[DFT-r2SCAN] Co-Ni compound Co3Ni2 (C2/m, no. 12), (001)-oriented surface, 7.7 Å thick layer (remark: doubtful: it includes the strain energy of another functional's geometry): surface energy σ = 2.79 J m-2
[SevenNet-l3i5 (machine-learned potential)] bcc Fe (Im-3m), (110) surface, 9.8 Å film: surface energy σ = 1.52 J m-2; vs measured: Fe (δ, Im-3m): mean surface energy = 2.22 J/m² (high temperature, near melting point)
[DFT-PBEsol] CoTe (P63/mmc), (11-20) surface, 3.9 Å film (remark: doubtful: it includes the strain energy of another functional's geometry): surface energy σ = 0.51 J m-2
[PET-OMat-S (machine-learned potential)] orthorhombic NiGe (001) surface (Pnma, no. 62), 5.7 Å thick layer: surface energy σ = 1.18 J m-2
[MEAM (force field)] Co-Mn compound CoMn (Pm-3m, no. 221), (110)-oriented surface, 6.0 Å thick layer: surface energy σ = 1.81 J m-2
[PET-OMat-S (machine-learned potential)] platinum germanide PtGe2 (Pnnm, no. 58), (010)-oriented surface, 9.3 Å thick layer: surface energy σ = 0.92 J m-2
[DFT-PBE] C54 TiSi2 (100) surface (Fddd, no. 70), 3.6 Å thick layer: surface energy σ = 1.91 J m-2
[DFT-PBEsol] NiTeSe (11-20) surface (P3m1, no. 156), 5.6 Å thick layer: surface energy σ = 0.77 J m-2
[PW91] frohbergite (FeTe2), (010)-oriented surface, 12.3 Å thick layer (remark: doubtful: it includes the strain energy of another functional's geometry): surface energy σ = 0.99 J m-2
[SevenNet-0 (machine-learned potential)] 3R-CuInO2 (10-10) surface, 5.8 Å thick layer: surface energy σ = 1.05 J m-2
[DFT-PBEsol] wurtzite InAs (10-10) surface (P63mc, no. 186), 11.2 Å thick layer: surface energy σ = 0.47 J m-2; vs measured: InAs (F-43m): surface energy = 0.43 J/m² (single crystal, (110) face, indentation)
[PBE+D4] potassium iodide KI (Pm-3m, no. 221), (110)-oriented surface, 9.2 Å thick layer (remark: doubtful: it includes the strain energy of another functional's geometry): surface energy σ = 0.20 J m-2; vs measured: KI (Fm-3m): surface energy = 0.139 J/m² ((001) face, extrapolated to 0 K, cleavage or contact angle)
[DFT-PBE] Nb2BP (11-20) surface (P63/mmc, no. 194), 6.7 Å thick layer: surface energy σ = 2.83 J m-2
[DFT-PBEsol] PtPdGeSi (100) surface (Pmn21, no. 31), 3.6 Å thick layer: surface energy σ = 1.22 J m-2
[r2SCAN+rVV10] anti-NiAs-type NbN (10-10) surface, 12.8 Å thick layer (remark: doubtful: it includes the strain energy of another functional's geometry): surface energy σ = 2.80 J m-2
[DFT-PBE] wurtzite AlAs (10-10) surface (P63mc, no. 186), 3.5 Å thick layer: surface energy σ = 0.52 J m-2
[DFT-PBE] Sn2CGe (P63mc), (10-10) surface, 10.1 Å film (remark: doubtful: it includes the strain energy of another functional's geometry): surface energy σ = 0.47 J m-2
[vdW-DF] MgSiO3 (C2/m), (100) surface, 6.2 Å film (remark: doubtful: it includes the strain energy of another functional's geometry): surface energy σ = 0.40 J m-2
[PET-MAD-S 1.6 (machine-learned potential)] iridium zinc silicide Ir2ZnSi2 (P-3m1, no. 164), (0001)-oriented surface, 16.5 Å thick layer: surface energy σ = 1.56 J m-2
[DFT-PBE] Ni-Al compound NiAl (R-3m, no. 166), (10-10)-oriented surface, 8.7 Å thick layer: surface energy σ = 1.41 J m-2
[SevenNet-l3i5 (machine-learned potential)] ThCr2Si2-type BaPd2As2 (100) surface, 4.5 Å thick layer: surface energy σ = 0.39 J m-2
[PET-OMat-S (machine-learned potential)] Co2Pd (P-3m1), (11-20) surface, 6.4 Å film: surface energy σ = 1.87 J m-2
[MACE-MPA-0 (machine-learned potential)] CsCl-type LiHg (110) surface (Pm-3m, no. 221), 6.9 Å thick layer: surface energy σ = 0.51 J m-2
[PET-OMat-S (machine-learned potential)] W-Al compound WAl2 (Cmmm, no. 65), (100)-oriented surface, 3.7 Å thick layer: surface energy σ = 1.71 J m-2